DFT results

With MN12-SX, we obtain for C2CrFeNa6O14Si2 (Pm) (+2.25% shear strain between [010] and [100]) (remark: not the ground state) a largest spin moment on one atom of 4.305 μB.
Calculations on Ba3HfMn2O9 (P3m1) with TASK yield a largest spin moment on one atom of 3.063 μB.
Calculations on CaCrF6 (R-3) with HSE12s (remark: doubtful: it relaxed to a cell whose proportions differ from the given one's by over 8%) yield a largest spin moment on one atom of 1.745 μB.
With sX-LDA, we obtain for Ag3NaTe4V (P-43m) a largest spin moment on one atom of 2.298 μB.
Calculations on C6H14Cl4CoAs2 (P21/c) with r2SCAN+rVV10 yield a largest spin moment on one atom of 2.531 μB.
Calculations on Li2MnZrSe4 (P2/m) (spins alternating (001) planes) with hybrid DFT (HSE06) yield a largest spin moment on one atom of 4.492 μB.
With HSE06+D3, we obtain for C14H20CuF12N2O2 (P2/c) (at 1.5 GPa) a largest spin moment on one atom of 0.663 μB.
Calculations on Ba2FeF6 (I4/mmm) (spins alternating (110) planes) with DFT (r2SCAN) yield a largest spin moment on one atom of 3.645 μB and an energy relative to the ferromagnetic start of -48.78 meV per Fe atom. In experiments on Ba2FeF6 (I4/mmm), the ordered moment is 3.46 μB (for Fe, 4.2 K).
Calculations on FeNi2Pt2Si2 (C2/m) (spins parallel) with DFT (r2SCAN) yield a largest spin moment on one atom of 2.751 μB.
With PBEsol+SOC, we obtain for AgGdOSe (P4/nmm) a largest spin moment on one atom of 6.728 μB and a largest orbital moment on one atom, in size of 0.025 μB.
With DFT (LDA), we obtain for Cl6CuKMn (P312) a largest spin moment on one atom of 3.431 μB.
With DFT (r2SCAN), we obtain for BiCl6MnRb (P312) (on the lattice of CsMnBiCl6) a largest spin moment on one atom of 4.541 μB.
Calculations on Br3Pr (Cmcm) with TASK yield a largest spin moment on one atom of 1.887 μB.
With DFT (LDA), we obtain for K3CeSb2S8 (P21/c) a largest spin moment on one atom of 0.801 μB.
With DFT (r2SCAN), we obtain for AlCuFe (P4/nmm) (spins up-down-up-down) a largest spin moment on one atom of 1.925 μB.
Calculations on Sc2V2O7 (C2/m) (spins alternating (110) planes) with DFT (r2SCAN) yield a largest spin moment on one atom of 0.830 μB and an energy relative to the ferromagnetic start of 224.7 meV per V atom.